Computed values

crystal  space group  case  functional  result
MgCu2Zn3O6  R3  -  DFT-PBEsol  density of states within about 0.4 eV of the Fermi energy 0.357 states/eV per atom; spin polarisation near the Fermi level -88.72 %; maximum site-projected spin moment 0.577 μ_B
TaNb5P6  Imm2  +2.4% biaxial strain in the (010) plane, other dimensions held  DFT (r2SCAN)  density of states within about 0.4 eV of the Fermi energy 0.238 states/eV per atom